First-principles data

## tetragonal MgPt2Sc3 [#123]
MS1 results
mean atomic volume: 19.4 Å3/atom

## orthorhombic Al3Ni5 [#65], +3% biaxial strain in the (010) plane
OFR2 results
mean atomic volume: 11.5 Å3/atom

## PtAu3 [Pm-3m], on the lattice of PtPd3
hybrid DFT (HSE06) results
density of states N(E) averaged over approximately EF ± 0.2 eV: 0.284 states/eV per atom
mean carrier speed at the Fermi energy: 10.73 10⁵ m/s

## Cs2CdCl2Br2 [I4/mmm]
r2SCAN+D3(BJ) results
remark: without LO-TO splitting
ω_max(Γ): 221 1/cm

## CaMgSe2 [P4/mmm]
hybrid DFT (HSE06) results
theoretical bandgap: 2.13 eV

## tetragonal In2Ba3O6 [#139], +1% biaxial strain in the (110) plane
hybrid DFT (HSE06) results
theoretical smallest valence-to-conduction band gap at the same k-point: 2.803 eV

## cubic Tl4As3Bi [#215]
WC results
density of states N(E) averaged over approximately EF ± 0.2 eV: 0.159 states/eV per atom

## RbAgBr2 [P4/nmm], on the lattice of CsAgBr2
DFT (PBEsol) results
theoretical smallest valence-to-conduction band gap at the same k-point: 2.040 eV

## tetragonal Al2BAs3 [#119], +0.75% biaxial strain in the (001) plane
PET-OMAD-S+D3(BJ) (machine-learned potential) results
E(ε) − E(0): 0.886 meV atom⁻¹
average in-plane stress (tensile positive): 0.979 GPa

## trigonal V2C [#162]
AM05 results
remark: without LO-TO splitting
ω_max(Γ): 747 1/cm

## Ga2SeTe2 [Cc], -1.5% biaxial strain in the (010) plane
DFT (r2SCAN) results
static k value: 11.5

## Ga3AlP2Sb2 [Cmm2]
AK13 results
hole effective mass (harmonic mean over directions): 0.216 m₀

## orthorhombic Ir3Mg [#44], -2.25% biaxial strain in the (001) plane, other dimensions held
PET-OMat-S (machine-learned potential) results
lowest zone-center optical phonon frequency (negative if imaginary): 127.0 1/cm

## MoP [P-6m2], -1% biaxial strain in the (11-20) plane
hybrid DFT (HSE06) results
density of states N(E) averaged over approximately EF ± 0.2 eV: 0.290 states/eV per atom
mean carrier speed at the Fermi energy: 7.845 10⁵ m/s
E(ε) − E(0): 4.852 meV atom⁻¹
average in-plane stress (tensile positive): -5.531 GPa

## trigonal Zr2HfBa3O9 [#164], +1.12% shear strain between [0001] and [11-20]
MACE-MPA-0 (machine-learned potential) results
remark: without LO-TO splitting
ω_max(Γ): 745 1/cm

## trigonal GaSrPO [#156]
GW (G0W0 from r2SCAN) results
theoretical smallest valence-to-conduction band gap at the same k-point: 3.327 eV

## Y3CoZn2 [P4/mmm]
DFT (r2SCAN) results
remark: without LO-TO splitting
ω_max(Γ): 176 1/cm

## tetragonal PtTiY [#129], on the lattice of YScPt
AM05 results
density of states N(E) averaged over approximately EF ± 0.2 eV: 1.088 states/eV per atom

## tetragonal PtSrSi3 [#107]
DFT (PBEsol) results
remark: without LO-TO splitting
ω_max(Γ): 369 1/cm

## hexagonal Mo2N [#194]
DFT (r2SCAN) results
density of states N(E) averaged over approximately EF ± 0.2 eV: 0.765 states/eV per atom

## tetragonal ordered Mg0.2Hg0.8S0.2Te0.8 [#119], -1.5% biaxial strain in the (001) plane
N12 results
mean atomic volume: 32.5 Å3/atom

## monoclinic HfNa2Br6 [#12]
hybrid DFT (HSE06) results
remark: doubtful: it includes the strain energy of another functional's geometry
formation energy from the elements: -1.69 eV atom⁻¹

## tetragonal SnMgCa [#129]
DFT-LDA results
density of states N(E) averaged over approximately EF ± 0.4 eV: 0.233 states/eV per atom

## tetragonal Pd6WMg [#123]
hybrid DFT (HSE06) results
density of states N(E) averaged over approximately EF ± 0.2 eV: 0.206 states/eV per atom

## cubic MoLaRa2O6 [#225], -1.5% biaxial strain in the (001) plane, other dimensions held
r2SCAN+SOC results
density of states N(E) averaged over approximately EF ± 0.2 eV: 0.402 states/eV per atom
E(ε) − E(0): 8.005 meV atom⁻¹
average in-plane stress (tensile positive): -5.411 GPa

## hexagonal Ta4Sr2Pb3Ba3O18 [#174]
DFT (r2SCAN) results
formation energy from the elements: -2.83 eV atom⁻¹

## trigonal ordered Hf0.75Ti0.25P [#156]
rev-vdW-DF2 results
density of states N(E) averaged over approximately EF ± 0.2 eV: 0.288 states/eV per atom

## trigonal ZrHfWO6 [#149]
DFT (r2SCAN) results
theoretical bandgap: 0.00 eV

## tetragonal GaCr2 [#139]
PET-OMat-S (machine-learned potential) results
mean atomic volume: 12.6 Å3/atom

## tetragonal CuAg2SbSe4 [#82]
DFT (PBEsol) results
elastic stiffness coefficient c44: 20.44 GPa
Poisson's ratio νH in the Hill approximation: 0.386
vL (polycrystal): 3.629 km s⁻¹
polycrystalline transverse sound velocity: 1.565 km s⁻¹
elastic-constant Debye temperature TD: 180.0 K

## orthorhombic FeSeS [#31]
SOGGA results
mean atomic volume: 14.2 Å3/atom

## Sr2PdCuAs2 [P-6m2]
DFT (r2SCAN) results
lattice parameter a: 4.261 Å
c-axis length: 8.804 Å
ρ: 5.938 g/cm3
mean nearest-neighbor separation: 2.739 Å